Calculations on Mn(NH2)2F2 (C2/m) with r2SCAN+rVV10 yield a F 2p electron count per atom (filled states) of 5.6 and a mean energy of the filled fluorine 2p states measured from the valence band edge of -3.93 eV.

Calculations on Sc2Sn (P63/mmc, No. 194) with r²SCAN yield an imaginary part of the interband dielectric function at 0.5 eV of 26, an imaginary part of the interband dielectric function at 0.75 eV of 30, an imaginary part of the interband dielectric function at 1 eV of 19, an imaginary part of the interband dielectric function at 1.25 eV of 17, an imaginary part of the interband dielectric function at 1.5 eV of 18 and an imaginary part of the interband dielectric function at 2 eV of 18.

Calculations on the 193Ir Mössbauer spectrum of CuIrF6 (P-1) with r²SCAN yield a δIS (Ir, rel. to Ir metal) of -1.80 mm/s.

With r²SCAN, we obtain for BGa2Pt6 (Fm-3m, No. 225) a real relative permittivity (n² − k²) at 633 nm of 5.6 and an Im(ε) at 633 nm of 46.